First-principles data

Calculations on ZnGaAl$_2$SiN$_5$ in No. 4 with DFT-HSE06 yield a magnetic moment of 0.00 μB/atom. With DFT-r2SCAN, we obtain for LiRh3Cu4In8 in Pm-3m a magnetic moment of 0.00 μB/atom. Calculations on Ta$_3$Re in No. 225 with DFT-PBEsol yield a magnetic moment of 0.00 μB/atom. With DFT-r2SCAN, we obtain for Ni$_3$Pt$_7$B in No. 38 (remark: the magnetic order is undecided) a magnetic moment of 0.00 μB/atom.